Simulation summary

With r²SCAN, we obtain for CaHg2(11-20) (space group P6/mmm, no. 191) (d_slab = 12.2 Å) (remark: doubtful) a N(E) within ~0.2 eV of EF of 0.584 states/eV per atom.
With r²SCAN, we obtain for TiMo2NbC4(010) (space group C2/m, no. 12) (d_slab = 4.6 Å) a N(E) within ~0.2 eV of EF of 0.459 states/eV per atom.
Calculations on MgW4Ir5(110) (space group P4/mmm, no. 123) (d_slab = 3.9 Å) with HISS yield a N(E) within ~0.2 eV of EF of 0.718 states/eV per atom.
Calculations on CoAl3(0001) (space group P6_3/mmc, no. 194) (d_slab = 3.7 Å) with r2SCAN+rVV10 yield a N(E) within ~0.2 eV of EF of 0.685 states/eV per atom, a spin polarization around the Fermi energy of 72.82 % and a largest atomic spin magnetic moment of 0.588 μ_B.
Calculations on the (110) surface of MgZr2Mo (space group P4/mmm) (9.6 Å film) with r2SCAN+SOC yield a N(E) within ~0.2 eV of EF of 1.079 states/eV per atom.
Calculations on Ni3Bi2Te2 (space group C2/m, no. 12) with HSE06 yield a N(E) within ~0.2 eV of EF of 0.466 states/eV per atom.
With PBEsol, we obtain for Cr2Mn(0001) (space group P-3m1, no. 164) (d_slab = 12.2 Å) (remark: doubtful) a N(E) within ~0.2 eV of EF of 1.329 states/eV per atom.
With vdW-DF3-opt2, we obtain for Ta5Mo4Pt(110) (space group P4/mmm, no. 123) (d_slab = 4.6 Å) a N(E) within ~0.2 eV of EF of 1.108 states/eV per atom.